DFT results

At the r2SCAN+D3(BJ) level, monoclinic Zr₄GeSSe₉ (Cm) shows a calculated density of 5.252 g/cm3, an average nearest-neighbor distance of 2.617 Å, a lattice parameter along the a axis of 22.98 Å, a b lattice parameter of 3.729 Å, a lattice parameter c of 9.011 Å and a β (conventional cell) of 104.8 deg.
At the GAM level, tetragonal Au₂CdGeTe₄ (I-42m) shows a V/N of 34.7 Å³/atom.
At the HSE06 hybrid DFT level, cubic Ag₃TlZrS₄ (P-43m) (biaxially strained by +0.5% in the (001) plane) shows a V/N of 28.1 Å³/atom.
According to GGA-PBEsol, tetragonal FeCo₄In₅ (P4/mmm) (uniaxial strain ε = +0.8% along [110]) has a lattice parameter along the a axis of 3.070 Å, a lattice parameter c of 15.69 Å, a calculated density of 9.719 g/cm3, an average nearest-neighbor distance of 2.664 Å, a shortest Fe–X distance (X in the first shell) of 2.732 Å and a longest Fe–neighbour distance in the first coordination sphere of 3.220 Å.
According to GGA-PBEsol, tetragonal UIrGa₅ (P4/mmm) has a largest local magnetic moment (spin contribution) of 1.578 μ_B.
At the GGA-PBEsol level, tetragonal TiTe₃ (P4/mmm) (biaxially strained by -1% in the (110) plane) shows a magnetization M of 0.50 Bohr magnetons per atom.
At the rev-vdW-DF2 level, trigonal SnSi₉C₂ (P3m1) shows a V/N of 19.0 Å³/atom.
According to r2SCAN meta-GGA, tetragonal K₂HgSiSe₄ (I-42m) has a heat of formation of -0.90 eV atom⁻¹.